First-principles data

Task: estimate the r²SCAN result for ScAuS2 (space group R3m) (remark: without LO-TO splitting).
Answer: highest optical phonon frequency at Γ 394 cm-1

Q: What does HISS+SOC give for Ta3In (space group P4/mmm) (+1.2% biaxial strain in the (100) plane) (remark: without LO-TO splitting)?
A: The highest optical phonon frequency at Γ is 189 cm-1.

Task: estimate the PET-OMat-S+D3(BJ) (machine-learned potential) result for W3MoS2Se6 (space group P3m1) (remark: without LO-TO splitting).
Answer: highest optical phonon frequency at Γ 418 cm-1

Q: What does PBEsol give for KTlSeS (space group Ima2) (uniaxial [010] strain of +2.25%, laterally clamped) (remark: without LO-TO splitting)?
A: The highest optical phonon frequency at Γ is 267 cm-1.

Task: estimate the HISS+SOC result for SrCaSb2O4Cl2 (space group Amm2) (remark: without LO-TO splitting).
Answer: highest optical phonon frequency at Γ 652 cm-1

Q: What does r²SCAN give for Ba2SrLa3Ca6 (space group I4mm) (-1.5% biaxial strain in the (110) plane) (remark: without LO-TO splitting)?
A: The highest optical phonon frequency at Γ is 153 cm-1.

Q: What does PBEsol give for TiRuCuSn (space group I-4m2) (remark: without LO-TO splitting)?
A: The highest optical phonon frequency at Γ is 245 cm-1.

Q: What does HISS give for β-zirconium monosilicide (remark: without LO-TO splitting)?
A: The highest optical phonon frequency at Γ is 414 cm-1.

Task: estimate the HSE06 result for LaCuOTe (space group P4/nmm) (remark: without LO-TO splitting).
Answer: highest optical phonon frequency at Γ 419 cm-1

Task: estimate the PBEsol result for Cd3HgO4 (space group Pm-3m) (remark: without LO-TO splitting).
Answer: highest optical phonon frequency at Γ 362 cm-1

Task: estimate the r²SCAN+D3(BJ) result for B2Cl3I3 (space group P-6) (remark: without LO-TO splitting).
Answer: highest optical phonon frequency at Γ 928 cm-1

Q: What does PET-OMat-S (machine-learned potential) give for Pb7S2Se2Te3 (space group R-3m) (remark: without LO-TO splitting)?
A: The highest optical phonon frequency at Γ is 199 cm-1.